[transition-state theory on optB88-vdW//r2SCAN+rVV10] clean (110) surface of tungsten, reaction C2H5S* → C2H5* + S* at a full inhibitor layer of diethyl sulfide (bound by Et2S → C2H5S* + C2H5*; 2.7 per nm²), simulation cell cross-section 1.48 nm² (remark: r2SCAN+rVV10 missed its lab check on layers' densities and losses; the products may lie far above their lowest places; with estimated vibrations): log10 of the rate constant of the reverse reaction in s⁻¹ at 250 °C = 2.4
[transition-state theory on r2SCAN+rVV10] clean (111) surface of copper, reaction Hf(NMe2)4 → C8H23HfN4* + H* (by C-H scission; Hf(NMe2)4 = tetrakis(dimethylamido)hafnium) at a full inhibitor layer of butanoic acid (bound by nPrCOOH → C4H7O2* + ½ H2; 6.1 per nm²), less one molecule per cell,, 1.48 nm² surface unit cell, gas-phase pressure of 10 Pa (remark: not checked against measurements; a product has no bond to the surface, and might desorb; an unconfirmed saddle; assumes that the H is carried off; the inhibitors move aside, over an unknown barrier; with estimated vibrations): log10(r_net / s⁻¹) per site at 150 °C, competing reactions neglected = -25.9, log10(r_net / s⁻¹) per site at 250 °C, competing reactions neglected = -22.0, log10(r_net / s⁻¹) per site at 350 °C, competing reactions neglected = -19.3
[transition-state theory on optB88-vdW//r2SCAN+rVV10] amorphous SiO2 with 4.1 OH/nm², reaction O-H* + Ta(NtBu)(NMe2)3 → O-Ta(NtBu)(NMe2)2* + HNMe2 (Ta(NtBu)(NMe2)3 = (tert-butylimido)tris(dimethylamido)tantalum) at a full inhibitor layer of (dimethylamino)trimethylsilane (bound by SiMe3(NMe2) + H* → SiC3H9* + C2H7N; 2.8 per nm²), less one molecule per cell,, 1.45 nm² surface unit cell, gas-phase pressure of 10 Pa (remark: not checked against measurements; one patch of a glass that a learned potential made; the slab has a lower form; with estimated vibrations): Arrhenius-form activation energy for release of the gaseous product from the surface at 250 °C = 0.67 eV, log10 of the first-order rate constant for desorption of the gaseous product in s⁻¹ at 250 °C = 11.8
[optB88-vdW//r2SCAN+rVV10] bare amorphous HfO2, reaction Ru(tmm)(CO)3 → Ru(tmm)(CO)2* + CO (Ru(tmm)(CO)3 = tricarbonyl(trimethylenemethane)ruthenium) at a full inhibitor layer of butanethiol (bound by BuSH → C4H9S* + H*; 0.8 per nm²), 1.19 nm² cell (remark: not checked against measurements; one patch of a glass that a learned potential made): energy change of reaction from isolated reactants to adsorbed products = 0.09 eV, reaction energy from the separated reactants to the separated products = 0.55 eV
[transition-state theory on optB88-vdW//r2SCAN+rVV10] Ru(0001) slab carrying a complete H adlayer in the fcc hollows, reaction MoOCl4 → MoOCl3* + Cl*, 1.01 nm² surface unit cell, gas-phase pressure of 10 Pa (remark: r2SCAN+rVV10 missed its lab check on sticking probabilities; another reaction may be faster; the saddle may be that of another motion): log10 of the rate constant of the reverse reaction in s⁻¹ at 250 °C = 11.1
[optB88-vdW//r2SCAN+rVV10] pristine (100) surface of TiN, reaction RuCpEt(CO)2 → Ru(C5H5)Et(CO)* + CO* (RuCpEt(CO)2 = dicarbonyl(cyclopentadienyl)(ethyl)ruthenium) at a full inhibitor layer of aniline (bound by aniline → C6H6N* + ½ H2; 4.5 per nm²), less one molecule per cell,, simulation cell cross-section 1.78 nm² (remark: not checked against measurements): energy change of reaction from isolated reactants to adsorbed products = 0.57 eV
[optB88-vdW//r2SCAN+rVV10] H-terminated Si(110) (one H per top-layer Si atom), reaction Si-H* + Hf(NEtMe)4 → Si-Hf(NEtMe)3* + HNEtMe (Hf(NEtMe)4 = tetrakis(ethylmethylamido)hafnium), simulation cell cross-section 1.25 nm² (remark: r2SCAN+rVV10 missed its lab check on barriers; a higher saddle may lie on the way): ETS − E(separated reactants) = -0.26 eV
[transition-state theory on optB88-vdW//r2SCAN+rVV10] bare Mo(110), H2 adsorbed on a full inhibitor layer of pivalic acid (bound by tBuCOOH → C5H9O* + O* + ½ H2; 2.6 per nm²), 1.54 nm² cell (remark: r2SCAN+rVV10 missed its lab check on layers' densities and losses): 150 °C rate constant for desorption as the intact molecule, as log10(k/s⁻¹) = 12.9, 250 °C rate constant for desorption as the intact molecule, as log10(k/s⁻¹) = 12.9, 350 °C rate constant for desorption as the intact molecule, as log10(k/s⁻¹) = 12.9, 450 °C rate constant for desorption as the intact molecule, as log10(k/s⁻¹) = 12.9
[transition-state theory on rev-vdW-DF2//r2SCAN+rVV10] amorphous Al2O3 with 7.2 OH/nm², reaction O-H* + MoO2Cl2 → O-MoO2Cl* + HCl at a full inhibitor layer of trimethoxy(phenyl)silane (bound by SiPh(OMe)3 + H* → SiC8H11O2* + CH4O; 1.8 per nm²), 1.11 nm² surface unit cell, gas-phase pressure of 10 Pa (remark: not checked against measurements; one patch of a glass that a learned potential made; the slab has a lower form; with estimated vibrations): log10(r_net / s⁻¹) per site at 250 °C, competing reactions neglected = -4.6, log10(r_net / s⁻¹) per site at 400 °C, competing reactions neglected = -3.9, log10(r_net / s⁻¹) per site at 550 °C, competing reactions neglected = -3.4
[transition-state theory on HSE06-D3(BJ)//r2SCAN+rVV10] amorphous Si3N4 with 4.3 NH2 and 4.3 NH per 100 Å² of surface, reaction NH2* + HexSH → C6H13S* + NH3 (HexSH = hexanethiol), 1.16 nm² surface unit cell, gas-phase pressure of 10 Pa (remark: r2SCAN+rVV10 missed its lab check on sticking probabilities; its edge-sharing tetrahedra may be unusually reactive; one patch of a glass that a learned potential made; the slab has a lower form): log10 of the rate constant of the reverse reaction in s⁻¹ at 250 °C = 0.7